Relaxed structures from a DFT study of SiH2CH3 adsorbed on Ni/Si-terminated NiSi(111) precovered with 1.9 acac per nm²

They can include metastable forms and reference structures, such as a clean host or a free molecule. Learned potentials proposed many of the starting structures, and made any amorphous part.

A slab (C16H26Ni56O6Si65), relaxed in rev-vdW-DF2 with the first 68 atoms held:
169
Lattice="12.7812 0 0 -2.3901 12.0786 0 0 0 25" pbc="T T F"
Si 12.391 1.375 6
Si 5.402 4.395 6
Si 11.195 7.415 6
Si 4.207 10.434 6
Ni 7.761 0.351 6.214
Ni 0.773 3.371 6.214
Ni 6.566 6.391 6.214
Ni -0.422 9.41 6.214
Si 2.795 2.331 6.349
Si 8.588 5.351 6.349
Si 1.6 8.37 6.349
Si 7.393 11.39 6.349
Si 8.068 2.721 6.425
Si 1.08 5.741 6.425
Si 6.873 8.76 6.425
Si -0.115 11.78 6.425
Ni 10.09 1.681 6.56
Ni 3.102 4.701 6.56
Ni 8.895 7.721 6.56
Ni 1.907 10.74 6.56
Si 5.46 0.657 6.774
Si 11.253 3.677 6.774
Si 4.265 6.697 6.774
Si 10.058 9.716 6.774
Ni 4.741 2.824 7.511
Ni 10.534 5.844 7.511
Ni 3.546 8.863 7.511
Ni 9.339 11.883 7.511
Ni 1.213 1.257 7.78
Ni 7.007 4.277 7.78
Ni 0.018 7.296 7.78
Ni 5.811 10.316 7.78
Si 7.483 0.404 8.517
Si 0.494 3.424 8.517
Si 6.288 6.443 8.517
Si -0.701 9.463 8.517
Ni 8.646 2.4 8.731
Ni 1.658 5.42 8.731
Ni 7.451 8.439 8.731
Ni 0.463 11.459 8.731
Si 10.668 1.36 8.866
Si 3.16 1.75 8.942
Si 3.68 4.379 8.866
Si 8.953 4.77 8.942
Si 9.473 7.399 8.866
Si 1.965 7.789 8.942
Si 2.485 10.419 8.866
Si 7.758 10.809 8.942
Ni 5.182 0.71 9.077
Ni 10.975 3.73 9.077
Ni 3.987 6.749 9.077
Ni 9.78 9.769 9.077
Si 6.345 2.706 9.291
Si -0.643 5.725 9.291
Si 5.15 8.745 9.291
Si -1.838 11.765 9.291
Ni -0.167 1.853 10.028
Ni 5.627 4.873 10.028
Ni -1.362 7.892 10.028
Ni 4.432 10.912 10.028
Ni 9.087 0.286 10.296
Ni 2.099 3.305 10.296
Ni 7.892 6.325 10.296
Ni 0.903 9.345 10.296
Si 8.368 2.453 11.033
Si 1.38 5.472 11.033
Si 7.173 8.492 11.033
Si 0.185 11.512 11.033
Ni 3.736 1.442 11.25
Ni 8.331 10.508 11.25
Ni 9.521 4.477 11.27
Ni 2.549 7.496 11.257
Si 5.759 0.381 11.405
Si 11.552 3.397 11.387
Si 4.056 3.791 11.41
Si 4.579 6.435 11.393
Si 9.837 6.843 11.383
Si 10.35 9.454 11.388
Si 2.854 9.838 11.434
Si 11.053 0.764 11.45
Ni -0.923 5.738 11.537
Ni 6.075 2.711 11.553
Ni 4.874 8.771 11.566
Ni -2.098 11.788 11.554
Si 1.448 1.725 11.839
Si 7.217 4.753 11.825
Si 0.268 7.737 11.814
Si 6.052 10.786 11.829
Ni 0.734 3.885 12.557
Ni -0.524 9.943 12.591
Ni 7.654 0.922 12.681
Ni 6.441 6.984 12.696
Ni 9.953 2.337 12.803
Ni 2.967 5.362 12.765
Ni 8.767 8.397 12.805
Ni 1.734 11.379 12.799
Ni 10.337 6.405 13.535
Si 3.444 1.391 13.616
Ni 4.624 3.432 13.607
Si 9.172 4.373 13.63
Si 2.254 7.402 13.646
Si 8.073 10.444 13.636
Ni 11.673 0.4 13.66
Ni 3.349 9.471 13.657
Si 11.872 2.802 13.911
Si -0.518 5.311 13.883
Si 10.713 8.711 13.923
Si 4.832 5.763 13.958
Ni -0.063 7.573 14.016
Si -1.361 11.567 14.036
Si 3.639 11.791 13.956
Ni 1.116 1.757 14.12
Si 6.691 2.516 14.088
Ni 6.899 4.761 14.082
Si 5.439 8.556 14.115
Ni 5.724 10.794 14.071
Si 9.46 0.641 14.2
Si 2.443 3.728 14.208
Si 8.211 6.727 14.207
Si 1.116 9.659 14.21
O 6.745 1.84 15.644
C 6.259 0.486 15.741
O 5.502 7.869 15.673
O 0.484 10.157 15.697
H 0.964 1.751 15.814
C 5.039 6.507 15.758
C 10.905 9.356 15.771
C -0.886 10.585 15.751
O 9.332 0.794 15.895
O 8.11 6.857 15.909
O -0.404 7.525 16.081
C 6.114 5.516 16.167
H 9.951 9.705 16.193
C 4.927 11.562 16.153
H 4.288 1.123 16.318
Si 1.64 3.123 16.273
C 7.475 5.692 16.304
H 3.036 7.09 16.337
C 6.289 11.727 16.301
H 5.719 4.591 16.599
H 9.318 4.614 16.558
C -1.32 8.229 16.554
H 4.519 10.649 16.595
H 8.102 10.627 16.585
C 5.08 0.459 16.696
H -0.614 4.109 16.716
C 3.855 6.454 16.71
H 3.479 5.425 16.814
H 2.273 11.525 16.795
H 2.07 0.166 17.016
C -1.036 11.413 17.019
C 8.351 4.748 17.07
C 7.14 10.787 17.097
H -2.055 11.823 17.099
H 2.714 2.61 17.184
H 7.875 3.767 17.202
C 0.336 4.051 17.266
H 6.646 9.819 17.252
H 0.668 5.081 17.465
H 5.393 0.826 17.689
H 4.157 6.824 17.705
H 9.83 7.629 17.751
C 10.891 7.9 17.898
H -0.828 10.796 17.91
H 8.565 5.186 18.061
H 7.363 11.252 18.073
H 0.163 3.537 18.224
H -1.352 7.063 18.359
H 10.908 8.78 18.559

A slab (C16H26Ni56O6Si65), relaxed in rev-vdW-DF2 with the first 68 atoms held:
169
Lattice="12.7812 0 0 -2.3901 12.0786 0 0 0 25" pbc="T T F"
Si 12.391 1.375 6
Si 5.402 4.395 6
Si 11.195 7.415 6
Si 4.207 10.434 6
Ni 7.761 0.351 6.214
Ni 0.773 3.371 6.214
Ni 6.566 6.391 6.214
Ni -0.422 9.41 6.214
Si 2.795 2.331 6.349
Si 8.588 5.351 6.349
Si 1.6 8.37 6.349
Si 7.393 11.39 6.349
Si 8.068 2.721 6.425
Si 1.08 5.741 6.425
Si 6.873 8.76 6.425
Si -0.115 11.78 6.425
Ni 10.09 1.681 6.56
Ni 3.102 4.701 6.56
Ni 8.895 7.721 6.56
Ni 1.907 10.74 6.56
Si 5.46 0.657 6.774
Si 11.253 3.677 6.774
Si 4.265 6.697 6.774
Si 10.058 9.716 6.774
Ni 4.741 2.824 7.511
Ni 10.534 5.844 7.511
Ni 3.546 8.863 7.511
Ni 9.339 11.883 7.511
Ni 1.213 1.257 7.78
Ni 7.007 4.277 7.78
Ni 0.018 7.296 7.78
Ni 5.811 10.316 7.78
Si 7.483 0.404 8.517
Si 0.494 3.424 8.517
Si 6.288 6.443 8.517
Si -0.701 9.463 8.517
Ni 8.646 2.4 8.731
Ni 1.658 5.42 8.731
Ni 7.451 8.439 8.731
Ni 0.463 11.459 8.731
Si 10.668 1.36 8.866
Si 3.16 1.75 8.942
Si 3.68 4.379 8.866
Si 8.953 4.77 8.942
Si 9.473 7.399 8.866
Si 1.965 7.789 8.942
Si 2.485 10.419 8.866
Si 7.758 10.809 8.942
Ni 5.182 0.71 9.077
Ni 10.975 3.73 9.077
Ni 3.987 6.749 9.077
Ni 9.78 9.769 9.077
Si 6.345 2.706 9.291
Si -0.643 5.725 9.291
Si 5.15 8.745 9.291
Si -1.838 11.765 9.291
Ni -0.167 1.853 10.028
Ni 5.627 4.873 10.028
Ni -1.362 7.892 10.028
Ni 4.432 10.912 10.028
Ni 9.087 0.286 10.296
Ni 2.099 3.305 10.296
Ni 7.892 6.325 10.296
Ni 0.903 9.345 10.296
Si 8.368 2.453 11.033
Si 1.38 5.472 11.033
Si 7.173 8.492 11.033
Si 0.185 11.512 11.033
Ni 8.331 10.508 11.249
Ni 3.736 1.442 11.251
Ni 9.521 4.477 11.272
Ni 2.55 7.497 11.257
Si 5.76 0.382 11.404
Si 11.053 0.764 11.448
Si 11.555 3.399 11.388
Si 4.056 3.792 11.412
Si 4.578 6.433 11.394
Si 9.838 6.843 11.382
Si 10.35 9.453 11.388
Si 2.855 9.838 11.431
Ni -0.923 5.739 11.537
Ni 6.073 2.713 11.555
Ni 4.875 8.77 11.566
Ni -2.097 11.789 11.554
Si 1.447 1.728 11.838
Si 7.218 4.752 11.826
Si 0.267 7.736 11.814
Si 6.053 10.786 11.826
Ni 0.735 3.888 12.568
Ni -0.525 9.943 12.589
Ni 7.653 0.924 12.683
Ni 6.444 6.98 12.692
Ni 9.953 2.338 12.8
Ni 2.967 5.361 12.764
Ni 8.766 8.396 12.805
Ni 1.734 11.378 12.797
Ni 10.335 6.406 13.535
Si 3.442 1.391 13.617
Ni 4.62 3.432 13.614
Si 9.172 4.372 13.632
Si 2.249 7.397 13.646
Si 8.075 10.445 13.634
Ni 11.672 0.401 13.658
Ni 3.35 9.463 13.651
Si 11.869 2.801 13.913
Si -0.528 5.308 13.893
Si 10.711 8.712 13.922
Si 3.644 11.781 13.947
Si 4.833 5.764 13.957
Ni -0.067 7.571 14.015
Si -1.362 11.57 14.032
Ni 1.119 1.761 14.118
Si 6.679 2.507 14.098
Ni 6.898 4.755 14.084
Si 5.447 8.558 14.106
Ni 5.73 10.793 14.067
Si 9.46 0.645 14.197
Si 2.448 3.731 14.22
Si 8.21 6.723 14.206
Si 1.117 9.655 14.206
C 6.258 0.459 15.736
O 6.72 1.822 15.654
O 5.515 7.878 15.665
O 0.484 10.156 15.692
C -0.886 10.587 15.744
H 0.967 1.776 15.82
C 5.042 6.52 15.754
C 10.904 9.36 15.77
O 9.328 0.8 15.892
O 8.111 6.855 15.908
O -0.408 7.525 16.076
C 4.938 11.547 16.148
C 6.109 5.525 16.171
H 9.952 9.709 16.193
H 4.25 1.002 16.265
Si 1.505 3.214 16.254
C 7.471 5.695 16.308
H 3.057 7.149 16.334
C 6.297 11.728 16.298
H 0.25 3.937 16.632
H 5.709 4.604 16.606
H 9.309 4.608 16.567
C -1.318 8.233 16.553
H 4.54 10.628 16.589
H 8.123 10.649 16.582
C 5.072 0.396 16.677
C 3.853 6.481 16.698
H 3.445 5.463 16.774
H 2.312 11.446 16.794
H 2.076 0.175 16.987
C -1.03 11.422 17.007
C 8.343 4.749 17.078
C 7.158 10.795 17.093
H -2.047 11.834 17.092
H 7.862 3.771 17.213
H 6.675 9.821 17.244
H 3.588 2.634 17.542
H 5.352 0.8 17.665
H 4.158 6.82 17.704
C 2.561 2.928 17.792
H 9.841 7.643 17.767
C 10.903 7.91 17.903
H -0.812 10.814 17.901
H 8.559 5.189 18.068
H 7.374 11.26 18.07
H 2.121 2.161 18.447
H 2.602 3.872 18.357
H -1.338 7.071 18.358
H 10.93 8.791 18.563
